Within DD-RSH-CAM, NdNaS2 (R-3m, no. 166) (remark: 4f levels left out) is found to have a calculated E_g^dir − E_g (DD-RSH-CAM) of 0.69 eV.

Within DD-RSH-CAM with spin-orbit coupling, SiSeS (P2_1/c, no. 14) is found to have a calculated E_g^dir − E_g (DD-RSH-CAM) of 0.07 eV.

Within DD-RSH-CAM with spin-orbit coupling, Mg5Ba5Li4K6H30 (R3m, no. 160) is found to have a calculated E_g^dir − E_g (DD-RSH-CAM) of 0.35 eV.

W6Zn10Mg10ON24Te (P3, no. 143) was studied in DD-RSH-CAM with spin-orbit coupling, where its calculated E_g^dir − E_g (DD-RSH-CAM) equals 0.31 eV.

Within DD-RSH-CAM with spin-orbit coupling, LiGe6BF10N6 (P2_1, no. 4) is found to have a calculated E_g^dir − E_g (DD-RSH-CAM) of 0.01 eV.

TlSbSi2S6 (C2/c, no. 15) was studied in DD-RSH-CAM with spin-orbit coupling, where its calculated E_g^dir − E_g (DD-RSH-CAM) equals 0.04 eV.

Sc2GeSe4 (Fd-3m, no. 227) was studied in DD-RSH-CAM with spin-orbit coupling, where its calculated E_g^dir − E_g (DD-RSH-CAM) equals 0.05 eV.

C2O5F2 (P4_12_12, no. 92) was studied in DD-RSH-CAM, where its calculated E_g^dir − E_g (DD-RSH-CAM) equals 0.05 eV.

Ta3InCdHgTl2O14 (C2/m, no. 12) was studied in DD-RSH-CAM with spin-orbit coupling, where its calculated E_g^dir − E_g (DD-RSH-CAM) equals 0.02 eV.

β-NaFeO2-type cadmium germanium nitride was studied in DD-RSH-CAM with spin-orbit coupling, where its calculated E_g^dir − E_g (DD-RSH-CAM) equals 0.00 eV.

GaBe2CuTe4 (I-4, no. 82) was studied in DD-RSH-CAM with spin-orbit coupling, where its calculated E_g^dir − E_g (DD-RSH-CAM) equals 0.25 eV.

chalcopyrite CdGeP2 (I-42d) was studied in DD-RSH-CAM with spin-orbit coupling, where its calculated E_g^dir − E_g (DD-RSH-CAM) equals 0.00 eV.

Within DD-RSH-CAM with spin-orbit coupling, orthorhombic inverse perovskite Ca3GeO (Pnma, no. 62) is found to have a calculated E_g^dir − E_g (DD-RSH-CAM) of 0.00 eV.

Zn15SiSe6S10 (R3m, no. 160) was studied in DD-RSH-CAM with spin-orbit coupling, where its calculated E_g^dir − E_g (DD-RSH-CAM) equals 0.29 eV.

AsS7 (P1, no. 1) was studied in DD-RSH-CAM with spin-orbit coupling, where its calculated E_g^dir − E_g (DD-RSH-CAM) equals 0.16 eV.

Rb4Sr2ZrNbO7N (Pc) was studied in DD-RSH-CAM with spin-orbit coupling, where its calculated E_g^dir − E_g (DD-RSH-CAM) equals 0.08 eV.

ordered CdSe0.25S0.75 (I4/mmm, no. 139) was studied in DD-RSH-CAM with spin-orbit coupling, where its calculated E_g^dir − E_g (DD-RSH-CAM) equals 0.79 eV.

Within DD-RSH-CAM with spin-orbit coupling, MgCd3S4 (P-43m) is found to have a calculated E_g^dir − E_g (DD-RSH-CAM) of 0.00 eV.

Rb3TlF4 (Pm-3m) was studied in DD-RSH-CAM with spin-orbit coupling, where its calculated E_g^dir − E_g (DD-RSH-CAM) equals 0.02 eV.

Within DD-RSH-CAM with spin-orbit coupling, KTh2O2Te2Cl (P4/nmm) is found to have a calculated E_g^dir − E_g (DD-RSH-CAM) of 0.00 eV.

Within DD-RSH-CAM with spin-orbit coupling, TaSrOF5 (Pmmn, no. 59) is found to have a calculated E_g^dir − E_g (DD-RSH-CAM) of 0.00 eV.

Within DD-RSH-CAM with spin-orbit coupling, InMg2AgO4 (P-3m1, no. 164) is found to have a calculated E_g^dir − E_g (DD-RSH-CAM) of 1.01 eV.

Al2InScO6 (P2_1/m, no. 11) was studied in DD-RSH-CAM with spin-orbit coupling, where its calculated E_g^dir − E_g (DD-RSH-CAM) equals 0.00 eV.